Q: What does DFT-r2SCAN give for ZnBeSnGeN4 in Pc?
A: The magnetization M is 0.0 μB per atom.

Task: estimate the DFT-r2SCAN result for MnYNaO$_{4}$ in Pbcm, orthorhombic (remark: the magnetic order is undecided).
Answer: magnetization M 0.4 μB per atom

Q: What does r2SCAN+rVV10 give for SnIn$_{2}$Te in I-42d, tetragonal?
A: The magnetization M is 0.0 μB per atom.

Q: What does DFT-r2SCAN give for Hg$_{5}$PdMo$_{4}$Nb$_{2}$C$_{4}$ in R-3m, rhombohedral?
A: The magnetization M is 0.0 μB per atom.

Task: estimate the DFT-r2SCAN result for TaTiCsO$_{5}$ in Pnma, orthorhombic.
Answer: magnetization M 0.0 μB per atom

Task: estimate the DFT-r2SCAN result for HfBe$_{4}$PbO$_{7}$ in F-43m, cubic.
Answer: magnetization M 0.0 μB per atom

Task: estimate the DFT-r2SCAN result for Ca6MgO7 in R-3m.
Answer: magnetization M 0.0 μB per atom

Task: estimate the DFT-r2SCAN result for Sr$_{2}$GeO$_{4}$ in Fddd, orthorhombic.
Answer: magnetization M 0.0 μB per atom

Q: What does DFT (LDA) give for Al$_{2}$RhLi in Fm-3m, cubic?
A: The magnetization M is 0.0 μB per atom.

Task: estimate the r2SCANh result for Mg7Zn3Ni5O15 in P1 (remark: the magnetic order is undecided).
Answer: magnetization M 0.0 μB per atom

Task: estimate the DFT-r2SCAN result for BiKO$_{3}$ in R-3c, rhombohedral.
Answer: magnetization M 0.0 μB per atom

Q: What does r2SCAN+rVV10 give for Cs2Zr5N6 in P-3?
A: The magnetization M is 0.0 μB per atom.

Q: What does r2SCAN+rVV10 give for SrLiN in P4/mmm, tetragonal?
A: The magnetization M is 0.0 μB per atom.

Task: estimate the DFT-r2SCAN result for Fe$_{5}$Mn$_{3}$VMg$_{6}$H$_{30}$ in P1, triclinic (remark: the magnetic order is undecided).
Answer: magnetization M 0.2 μB per atom

Q: What does DFT-r2SCAN give for BeK$_{2}$SiH$_{6}$ in P3m1, trigonal?
A: The magnetization M is 0.0 μB per atom.

Task: estimate the r2SCAN+rVV10 result for CdAl2SiP4 in Pmn21.
Answer: magnetization M 0.0 μB per atom

Task: estimate the DFT-r2SCAN result for Mg11BeB18O39 in P3m1.
Answer: magnetization M 0.0 μB per atom

Task: estimate the DFT-r2SCAN result for Li4Mg5Ta2O12 in C2.
Answer: magnetization M 0.0 μB per atom

Task: estimate the r2SCAN+rVV10 result for Hf3Te2 in I4/mmm.
Answer: magnetization M 0.0 μB per atom

Task: estimate the DFT-PBEsol result for Ni$_{7}$Zr$_{4}$Si$_{8}$ in P-42m, tetragonal.
Answer: magnetization M 0.0 μB per atom

Task: estimate the r2SCAN+rVV10 result for CuBa$_{2}$H$_{5}$ in Ama2, orthorhombic.
Answer: magnetization M 0.0 μB per atom

Task: estimate the DFT-r2SCAN result for Fe$_{5}$Si in P-3m1, trigonal.
Answer: magnetization M 2.1 μB per atom

Q: What does DFT-r2SCAN give for Sn$_{4}$NiLi$_{4}$O$_{12}$ in C2/m, monoclinic?
A: The magnetization M is 0.0 μB per atom.

Task: estimate the HSEsol result for Sr8CuIn14PSe16S16 in Pm.
Answer: magnetization M 0.0 μB per atom